Calculated properties

Formula; Space group; Case; Method; Result
Cs2AgInCl6 double perovskite; Fm-3m; +1.5% biaxial strain in the (001) plane; DFT (PBE); "energy relative to the unstrained cell 0.945 meV/atom; mean in-plane stress, positive in tension 0.299 GPa"
BaPbZr2O6; Amm2; -; DFT (PBE); computed band gap 3.40 eV